DFT results

r²SCAN predicts that O at the coincidence interface of Mo(001) with TiN(001) (most stable site, one solute atom per 0.79 nm², matched at 8:9 surface cells, rotated by 45°, TiN strained by -0.7% and -0.7%) (remark: an idealized interface, with no sites tried inside the TiN) has a shortest O-Ti distance from the solute of 1.94 Å, a shortest O-Mo distance from the solute of 2.12 Å, a shortest O-N distance from the solute of 2.67 Å, a Bader charge of the O solute of -1.24 e and a Voronoi volume of the O solute of 13.1 Å³.
r2SCAN ΔSCF on r2SCAN+rVV10 geometries gives an Al atom (in C6H19AlHfN3O2; bonded to 2 O, and to 2 O of the surface) of the adsorbed product of the step Al-O-H* + Hf(NMe2)4 → Al-O-Hf(NMe2)3* + HNMe2 (earlier: AlMe3 monomer binds at O-H and loses Me as CH4, then H2O replaces the grafted group's Me with OH, releasing CH4 (twice)) on α-cristobalite SiO2(101) with 4.9 single silanols per nm² (coverage 0.61 per nm²) (remark: not checked against measurements; the product may have lower forms) a core-level Al 2p3/2 binding-energy shift (relative to Al bonded to 3 C in gaseous AlMe3) of 0.67 eV, an initial-state part of the Al 2p3/2 shift (relative to Al bonded to 3 C in gaseous AlMe3) of 1.24 eV and a final-state (screening) part of the Al 2p3/2 shift (relative to Al bonded to 3 C in gaseous AlMe3) of -0.57 eV.